| compound | symmetry | functional | result |
|---|---|---|---|
| NiCoMn2Sb2 | P-4m2 | DFT (r2SCAN) | theoretical density 7.76 g/cm³; energy above the lowest-energy combination of other phases 25 meV/atom; E_coh per atom 3.75 eV atom⁻¹; electronic density of states at the Fermi level N(EF) 0.43 per eV per atom |
| Mg2SrBr6 | C2/m | HSE06+D3 | magnetic moment per atom 0.00 Bohr magnetons per atom |
| Sn2RhTlS6 | P-31m | hybrid DFT (HSE06) | calculated lowest direct bandgap 2.19 eV |
| BiRhCe | Pnma | hybrid DFT (HSE06) | calculated Eg 0.00 eV |